Compound	System	Method	Transition level above valence band (+3/+2) [eV]	Transition level below conduction band (+3/+2) [eV]	Transition level above valence band (+2/+1) [eV]	Transition level below conduction band (+2/+1) [eV]	Transition level above valence band (+1/0) [eV]	Transition level below conduction band (+1/0) [eV]
wurtzite AlN	Cr interstitial	HSE06	1.78	3.82	2.87	2.73	4.45	1.15